## a-InGaZnO4 at a low density of 5.53 g/cm³, Ga atom (bonded to 4 O; 3.76 Å from the defect) at an O vacancy (charge 0; the missing O was bonded to 1 In, 1 Ga and 1 Zn; nearest metals Ga at 1.5 Å, Zn at 1.7 Å, In at 2.1 Å, Ga at 2.8 Å and Ga at 3.3 Å)
HSE06 on r²SCAN geometries results
remark: such values missed their lab check; a learned potential made the glass
NQCC C_Q for Ga-71: 14.1 MHz